compound  symmetry  theory  remark  result
HfVO4F  C2/m  r²SCAN  -  V$_{zz}$(Hf) 21.7 ×10²¹ V/m²; hafnium electric field gradient (EFG) asymmetry parameter 0.33; Hf NQCC (absolute value) 1767 MHz; highest-frequency Hf NQR line 375 MHz; V$_{zz}$(V) 5.52 ×10²¹ V/m²; vanadium electric field gradient (EFG) asymmetry parameter 0.76
monoclinic CsRbTlBr$_{3}$  P2$_{1}$/m  r2SCAN+rVV10  -  V$_{zz}$(Cs) -1.06 ×10²¹ V/m²; cesium electric field gradient (EFG) asymmetry parameter 0.94; Cs NQCC (absolute value) 0.088 MHz; highest-frequency Cs NQR line 0.017 MHz; V$_{zz}$(Rb) -2.23 ×10²¹ V/m²; rubidium electric field gradient (EFG) asymmetry parameter 0.08
trigonal Zn$_{2}$PbAs$_{2}$  P-3m1  r²SCAN  -  lightness (L*) 81; CIELAB a* (+ red, − green) 0.00; b* -7; chroma (C*$_{ab}$) 7
Ti3MnIr2  P4/mmm  r²SCAN  -  σ$_{abs}$/V for a small spherical nanoparticle in water at λ = 400–700 nm 8.8 μm²/μm³; σ$_{abs}$/V for a small spherical nanoparticle in water at λ = 700–1350 nm 3.4 μm²/μm³
tetragonal lanthanum oxysulfate  I-42m  r²SCAN  -  O 2p orbital occupancy per atom 4.8; VBM-referenced center of mass of the occupied O 2p partial DOS -2.05 eV
monoclinic Y$_{8}$CoAu$_{2}$  C2/m  r²SCAN  -  stiffness matrix element C$_{44}$ 32.2 GPa; stiffness matrix element C$_{55}$ 16.9 GPa; stiffness matrix element C$_{66}$ 32.9 GPa; stiffness matrix element C$_{15}$ -1.0 GPa; stiffness matrix element C$_{25}$ 0.2 GPa; stiffness matrix element C$_{35}$ -6.9 GPa
trigonal BaCaMgF$_{6}$  P-31c  r²SCAN  -  hull distance 76 meV/atom; energy of cohesion 5.25 eV per atom; D$_{calc}$ 3.50 g/cm³
monoclinic YSnF$_{7}$  P2$_{1}$  HSE  -  theoretical energy band gap 7.50 eV
monoclinic Y$_{6}$Ge$_{2}$AsTe$_{3}$  C2/m  r2SCAN+rVV10  -  K$_{0}$ 70 GPa
WMo2PtN  P4/mmm  r²SCAN  -  real relative permittivity (n² − k²) at 633 nm -2.6; Im(ε) at 633 nm 19
triclinic C$_{36}$H$_{26}$Br$_{2}$N$_{2}$O$_{8}$  P-1  r2SCAN+rVV10  -  Bader volume averaged over C sites 9.9 Å^3; Bader volume averaged over H sites 5.4 Å^3; Bader volume averaged over O sites 17.4 Å^3; Bader volume averaged over N sites 13.8 Å^3; Bader volume averaged over Br sites 32.7 Å^3
triclinic FrCoF$_{6}$  P-1  r2SCAN+U  -  electron effective mass m* 32.00 m_e
tetragonal BaPb$_{3}$Br$_{4}$F$_{4}$  P4mm  r²SCAN  -  Br 4p orbital occupancy per atom 5.5; VBM-referenced center of mass of the occupied Br 4p partial DOS -1.04 eV; F 2p orbital occupancy per atom 5.7; VBM-referenced center of mass of the occupied F 2p partial DOS -3.35 eV
cubic Sc$_{12}$Ni$_{6}$Ga  Im-3  r²SCAN  -  V$_{zz}$(Sc) -1.61 ×10²¹ V/m²; scandium electric field gradient (EFG) asymmetry parameter 0.56; Sc NQCC (absolute value) 8.55 MHz; highest-frequency Sc NQR line 1.77 MHz; V$_{zz}$(Ni) -7.16 ×10²¹ V/m²; nickel electric field gradient (EFG) asymmetry parameter 0.78
triclinic Cs$_{2}$Ru(NO)(C$_{2}$O$_{4}$)Cl$_{3}$  P-1  r²SCAN  -  Bader volume averaged over Cs sites 38.2 Å^3; Bader volume averaged over Ru sites 12.0 Å^3; Bader volume averaged over C sites 5.2 Å^3; Bader volume averaged over O sites 16.9 Å^3; Bader volume averaged over N sites 11.7 Å^3; Bader volume averaged over Cl sites 32.3 Å^3
monoclinic Ca$_{3}$Ni$_{4}$Zn$_{2}$  C2/m  r²SCAN  -  shear modulus 31.1 GPa; Young's modulus 81.4 GPa; Poisson's ratio σ 0.31; D$_{calc}$ 4.91 g/cm³; bulk modulus of elasticity 70.0 GPa; universal elastic anisotropy (A$_{U}$) 0.91
MnFeOTe  P21/m  r²SCAN  -  ρλ product along the least favorable axis 345 ×10⁻¹⁶ Ω m²; current spin polarization -59 %
rhombohedral Ca$_{3}$Cd(CO$_{3}$)$_{4}$  R32  r²SCAN  -  theoretical E$_{g}$ (direct) 3.97 eV
orthorhombic Sc$_{6}$Fe$_{2}$Bi  Immm  r²SCAN  -  volume per atom 21.4 Å³ per atom
Li8Mn2Pa2O11  P1  r2SCAN+U  -  formation energy per atom -2.61 eV per atom
monoclinic TlAg$_{2}$RuBr$_{8}$  P2/m  r2SCAN+rVV10  -  Ru NQCC (absolute value) 48.7 MHz; highest-frequency Ru NQR line 14.6 MHz
CaIn2Bi  P4/mmm  r2SCAN+rVV10  metallic, and in good metals electrons carry most of the heat  Pugh's ductility index (B/G) 2.76; longitudinal sound velocity v$_{L}$ 2.92 km/s; transverse acoustic velocity 1.45 km/s; average sound velocity 1.62 km/s; θ$_{D}$ 160 K; theoretical minimum κ$_{L}$ 0.36 W/mK
trigonal Mg$_{2}$InSb$_{2}$  P-3m1  r2SCAN+rVV10  -  V$_{zz}$(Mg) 0.29 ×10²¹ V/m²; magnesium electric field gradient (EFG) asymmetry parameter 0.00; Mg NQCC (absolute value) 1.40 MHz; highest-frequency Mg NQR line 0.420 MHz; V$_{zz}$(In) 1.30 ×10²¹ V/m²; indium electric field gradient (EFG) asymmetry parameter 0.00
monoclinic CsHgCdF$_{6}$  C2/m  HSE  -  theoretical energy band gap 1.91 eV
triclinic C$_{11}$H$_{19}$Cl$_{2}$NO$_{3}$RuS$_{2}$  P-1  r2SCAN+rVV10  -  electron effective mass m* 11.00 m_e
triclinic C$_{15}$H$_{11}$NO$_{2}$S$_{6}$  P-1  r2SCAN+rVV10 shifted to the HSE06 gap  -  long-wavelength index of refraction 1.96; high-frequency dielectric constant ε$_{∞}$ 3.86; n at 589 nm 2.07; long-wavelength refractive-index anisotropy 0.402; Δn at 589 nm 0.502; direct-transition absorption onset at α = 1 × 10⁴ cm⁻¹ 2.60 eV
trigonal Cs$_{3}$Hg$_{2}$CdBr$_{9}$  P-3m1  r2SCAN+rVV10  -  threshold photon energy ħω_ib for interband absorption 1.00 eV; solar absorptance of an opaque sample 85 %; light transmittance τ$_{v}$ of a 10 nm layer 85 %; hyperbolic spectral bandwidth Δ(ħω) 0.00 eV; average interband ε₂ between 800 and 2500 nm 0.80
Mg4Ag2Ga5  P2/m  r²SCAN  -  lightness (L*) 92; CIELAB a* (+ red, − green) -1; b* 2; chroma (C*$_{ab}$) 2
BaCuScSeS2  Cmcm  r²SCAN  -  first-neighbor distance r(Cu–S) 2.29 angstrom; first-neighbor distance r(Cu–Se) 2.44 angstrom; first-neighbor distance r(Sc–S) 2.66 angstrom; first-neighbor distance r(Ba–Se) 3.21 angstrom
tetragonal CoGaAlO$_{4}$  P4$_{1}$22  r2SCAN+U  -  density-of-states mass of conduction electrons 0.36 m_e; effective density of states for electrons at T = 300 K 5.4e+18 per cm³; energy of the next same-spin conduction band above the lowest conduction band 0.61 eV; hole effective mass 2.8 m_e; density of states effective mass of holes 4.3 m_e; effective density of states in the valence band at 300 K 2.2e+20 per cm³
Sr2YPt4In3  P-4m2  r²SCAN  -  strontium 4d density of states at the Fermi energy per eV per strontium atom 0.40; yttrium 4d density of states at the Fermi energy per eV per yttrium atom 0.70; platinum 5d density of states at the Fermi energy per eV per platinum atom 0.26; indium 5s density of states at the Fermi energy per eV per indium atom 0.060; indium 5p density of states at the Fermi energy per eV per indium atom 0.53
monoclinic Cs$_{2}$IF$_{7}$  C2/c  r²SCAN  -  volume per atom 19.2 Å³ per atom